DFT results

* dimerized Si(100) (2×1) with a single Cl chemisorbed on every dimer atom, one impact of a neutral 25 eV Ar atom, incident along the normal, on a line that passes 0.51 Å from Cl 1.9 Å above the top and 0.27 Å from Si at the top, slab at 0 K, depths below the host's highest atom, negative above it: r2SCAN molecular dynamics (remark: one trajectory, not a mean) projectile depth after 1.2 fs -5.56 Å, projectile depth after 7.1 fs -4.91 Å, projectile depth after 13.1 fs -4.26 Å, projectile depth after 19.4 fs -3.62 Å, projectile depth after 24.1 fs -3.25 Å, projectile depth after 29.8 fs -3.00 Å
* uncovered Pt(111) substrate, one impact of a neutral 4 eV Xe atom, incidence angle 45° from the surface normal, impact parameters 1.72 and 1.99 Å to two top-layer Pt atoms, slab at 0 K, depth measured from the topmost host atom, positive inward: r2SCAN molecular dynamics (remark: one trajectory, not a mean) projectile depth after 172.7 fs -2.15 Å, projectile depth after 244.7 fs -2.72 Å, projectile depth after 304.7 fs -3.35 Å, projectile depth after 364.7 fs -3.98 Å, projectile depth after 424.7 fs -4.59 Å
* monoclinic-phase HfO2(-111) without adsorbates, one impact of a neutral 25 eV Ar atom, normally incident, aimed 0.80 Å from O at depth 1.2 Å and 1.59 Å from Hf at depth 1.2 Å, substrate temperature 0 K, depths relative to the highest substrate atom, negative above it: r2SCAN molecular dynamics (remark: one trajectory, not a mean) projectile depth after 1.2 fs -2.92 Å, projectile depth after 7.1 fs -2.27 Å, projectile depth after 13 fs -1.62 Å, projectile depth after 19 fs -0.97 Å, projectile depth after 25.3 fs -0.33 Å, projectile depth after 33.5 fs 0.24 Å